First-principles data

Within MACE-MPA-0 (machine-learned potential), a neutral vacancy on the Al sublattice (VAl) (site 2 of 8) in rhombohedral ordered AlP0.875As0.125 in R3m, #160 (48 atoms per supercell, pure elements as reference) is found to have a defect formation enthalpy ΔH_f of 4.05 eV. Within LDA, rhombohedral InGa2AlO6 in R3, #146 is found to have an enthalpy of mixing ΔH_mix from the R3 end members In3AlO6 and Ga3AlO6 of 16.22 meV/atom. Within PET-OMAD-S (machine-learned potential), a S-for-Sb substitution (SSb) in rhombohedral MgZrSb2 in R-3m, #166 (substituted fraction x = 1/14) is found to have a substitution energy of -1.84 eV. A neutral vacancy on the Cu sublattice (VCu) in cubic NiCuSi in F-43m, #216 (24 atoms per supercell, pure elements as reference) was studied in MACE-MPA-0 (machine-learned potential), where its defect formation enthalpy ΔH_f equals -0.63 eV. In experiments on ZrO2 (monoclinic, P21/c), the mean surface energy is 3.4 J/m² (surface enthalpy, anhydrous surface, averaged over facets, calorimetry on nanoparticles). Within PBE, the (001) surface of rutile-type ZrO2 in P42/mnm (6.5 Å film) (remark: doubtful: it includes the strain energy of another functional's geometry) is found to have an E_surf of 1.34 J m⁻². The (010) surface of MgV2O6 in C2/m (6.9 Å film) was studied in LAK (remark: doubtful: it includes the strain energy of another functional's geometry), where its E_surf equals 0.60 J m⁻². Within PBEsol, LaFe2Ge2 in I4/mmm is found to have an E_f of -0.52 eV/atom. Within PBE, a neutral Li interstitial in AlGa3Sb4 in P-43m (32-atom cell) is found to have a largest displacement of a host atom of 0.093 Å. A thin film exposing the (111) face of Rb2S (approximately 9 Å thick, with K on the outermost Rb sites) was studied in HSE06@PBE, where its computed VBM–CBM gap equals 2.76 eV. The (0 1 0) face of monoclinic ordered Sc0.75Al0.25N in C2/m, #12 (slab thickness = 6.2 Å) was studied in r²SCAN (remark: doubtful: the cells may differ in a second way, such as a distortion that only some of them made, so their differences needn't come from the stated change), where its E_vac − E_CBM equals 2.18 eV. Within PBE, trigonal Al8N5P3 in P3m1, #156 is found to have a density of electronic states g(E) within roughly 0.4 eV on either side of the Fermi level of 0.054 states/eV per atom. A two-dimensional structure of monoclinic ordered InTe0.5Se0.5 in Cm, #8 (1 monolayer) was studied in rev-vdW-DF2, where its E_f equals -0.32 eV/atom. Within PBE, the (0 0 1) face of scheelite LaNbO4 (slab thickness = 8.8 Å) is found to have a mean nearest-neighbour (NN) spacing of 1.962 Å, a distance between the top and bottom atomic planes of the slab of 7.631 Å and a minimum interatomic distance of 1.832 Å. Within PBEsol, a sheet of MgAl2H8 is found to have an E_vac − E_VBM of 7.73 eV. Within LDA, a neutral vacancy on the W sublattice (VW) in hexagonal WMo2C3 in P-6m2, #187 (calculated in a cell of 24 atoms) is found to have a density of electronic states g(E) within roughly 0.4 eV on either side of the Fermi level of 0.305 states/eV per atom. A thin film exposing the (001) face of PtNi2 (~12 Å thick ({110} of the parent cubic lattice), outermost Ni replaced by Cu) was studied in r²SCAN, where its density of electronic states g(E) within roughly 0.2 eV on either side of the Fermi level equals 0.952 states/eV per atom, its electron spin polarization in an energy window around E_F equals -63.00 % and its maximum site-projected spin moment equals 0.893 Bohr magnetons.